First-principles data

- RuPt4Pd (P4/mmm): LDA (VWN) N(E) within ~0.4 eV of E_F 1.287 states/eV per atom
- AlPSiS (No. 156), two-dimensional (2D) nanosheet, 3 layers: HSE06+D3 computed energy gap 0.68 eV
- Ga₃AlBAs₅ (No. 44), Al-site Sn (SnAl), 1 in 5: r²SCAN+SOC (remark: doubtful: it includes the strain energy of another functional's geometry) substitution energy 1.90 eV
- PbSnSTe (No. 1), Te-site Bi (BiTe) (next to 2 Pb and 4 Sn), 1 in 8: HSE (remark: doubtful: the cells may differ in a second way, such as a distortion that only some of them made, so their differences needn't come from the stated change) substitution energy 1.45 eV
- Mn₂FeSi (No. 139), Si-site As (AsSi), 1 in 8: SOGGA (remark: doubtful) N(E) within ~0.4 eV of E_F 0.874 states/eV per atom, degree of spin polarisation around E_F 75.04 %, M_tot per cell 17.05 Bohr magnetons, maximum spin magnetic moment on a single atom 2.471 Bohr magnetons
- Mg4Sc5Ni (P4/mmm), (101) surface, 12.6 Å film: r²SCAN+rVV10 (remark: doubtful) magnetic moment 0.21 μB per atom
- TaNi2Al3 (P4/mmm), (110) surface, 6.1 Å film: HSE N(E) within ~0.2 eV of E_F 0.494 states/eV per atom
- InGaSSe (No. 12), Ga-site Al (AlGa), 1 in 6: r²SCAN+D3(BJ) a 10.71 Å, b lattice parameter 3.850 Å, c 10.09 Å, average distance from the dopant site to its 4 nearest neighbors 2.409 Å, volumetric strain based on volume per atom -0.004 %
- Al4SeS3Cl4 (P3m1): PET-MAD-S 1.6+D3(BJ) (machine-learned potential) volume per atom 23.7 Å^3/atom
- Ca₄LaY₃Te₈ (No. 166): GGA-PBEsol N(E) within ~0.4 eV of E_F 0.427 states/eV per atom
- Mg₂PbS₃, film, in (112̄0) orientation,, about 8 Å thick (on the ordered crystal's own axes), with Sn for the outermost Pb: GGA-PBEsol E_vac − E_VBM 5.04 eV
- Sc₄AsTe₃ (No. 65), As-site Ni (NiAs), 1 in 4: optPBE-vdW substitution energy 2.01 eV
- Ir₃Pt₂Pd (No. 2): PBEsol+DMFT largest long-lived d-shell local moment in the paramagnetic state 0.045 Bohr magnetons, largest instantaneous d-electron local moment 0.794 Bohr magnetons, ratio of the quasiparticle effective mass to the band mass 1.012
- NaIrS₂ (No. 164), (101̄0) surface plane, 12.6 Å film: vdW-DF3-opt2 E_vac − E_CBM 4.43 eV
- Ca3ZnAl3Ge2 (P-62m), (10-10) surface, 12.1 Å film: HISS (remark: doubtful: it includes the strain energy of another functional's geometry) E_surf 0.91 J/m²
- K₂PdTe₂ (No. 71), (100) surface plane, 10.0 Å film: HSE computed energy gap 0.00 eV
- Rh2PdAl3 (P4/mmm): rSCAN enthalpy of formation -1.05 eV atom⁻¹
- Na2SnBr4 (Cmmm), neutral Br vacancy (4-fold site), 28-atom cell: GGA-PBEsol M_tot per cell 1 Bohr magnetons, maximum spin magnetic moment on a single atom 0.176 Bohr magnetons
- dihafnium silicide (Hf₂Si) (No. 140), Hf-site Ru (RuHf), 1 in 16: r²SCAN+SOC (remark: doubtful: it includes the strain energy of another functional's geometry) substitution energy 0.94 eV
- Mg2C3 (C2/m), Li substituting for Mg, 1 in 24: HSE (remark: doubtful: it includes the strain energy of another functional's geometry) substitution energy 1.04 eV
- MgBeSe₂ (No. 122), (110) surface plane, 10.0 Å film: r²SCAN E_surf 0.52 J/m²
- D019 Co3Pt (P63/mmc), (0001) surface, 6.1 Å film: TASK maximum spin magnetic moment on a single atom 2.037 Bohr magnetons
- Nb3Au2 (I4/mmm), Mn substituting for Au, 1 in 10: HISS N(E) within ~0.4 eV of E_F 0.457 states/eV per atom, degree of spin polarisation around E_F -1.28 %, M_tot per cell 4.35 Bohr magnetons, maximum spin magnetic moment on a single atom 4.361 Bohr magnetons
- Zr₂PtGe (No. 11), (010) surface plane, 5.9 Å film: r²SCAN+SOC E_surf 1.89 J/m²
- Ti₄VC₂N₃ (No. 160), Ti-site Pb (Pb(Ti)) (site 1 of 4), 1 in 16: HISS N(E) within ~0.4 eV of E_F 0.261 states/eV per atom
- Y₂NiF₈ (No. 12), (110) surface plane, 16.5 Å film: GGA-PBEsol maximum spin magnetic moment on a single atom 1.676 Bohr magnetons
- Ti2CuH2 (I4/mmm), (100) surface, 4.7 Å film: HSE N(E) within ~0.2 eV of E_F 0.482 states/eV per atom
- Ta5Rh4Pt (P4/mmm), (110) surface, 8.0 Å film: r²SCAN mean distance to the closest neighbouring atom 2.666 Å, film thickness t from the outermost nuclear positions 6.039 Å, minimum interatomic distance 2.609 Å
- Ba₇Al₁₀ (No. 166), neutral vacant Al site (VAl) (site 2 of 3), 34-atom cell, Ba-rich: GGA-PBEsol defect formation enthalpy ΔH_f 0.97 eV
- CrIr (P4/mmm), (101) surface, 6.4 Å film: WC (remark: doubtful: it includes the strain energy of another functional's geometry) E_surf 2.77 J/m²
- KScSeTe (No. 160), (112̄0) surface plane, 6.1 Å film: r²SCAN E_surf 0.53 J/m²
- BeAg2SnTe4 (I-42m), (100) surface, 9.1 Å film: r²SCAN E_vac − E_CBM 4.42 eV